Compound & System & Theory & Remark & Stable charge q for E$_{F}$ at the VBM of monoclinic HfO$_{2}$ [e] & Lowest-energy charge state with E$_{F}$ at the CBM of monoclinic HfO$_{2}$ [e] \\
\hline
near-interface V_O–S defect in the m-HfO$_{2}$(001)/a-SiO$_{2}$ stack & 0.2 Å into the monoclinic HfO2 from interface 1 & r²SCAN & one site in one model; shallow levels aren't counted; the defect moves or rebonds away from this site; includes a wider rearrangement of the stack & 2 & 0.00 \\